First-principles data

Li2Zn2AsP (space group Cm) | PBEsol (remark: without LO-TO splitting) | highest optical phonon frequency at Γ 337 cm-1
Mo2Ag2Cu (space group I4mm), uniaxially strained by +2.4% along [001] | HSE06 (remark: without LO-TO splitting) | highest optical phonon frequency at Γ 208 cm-1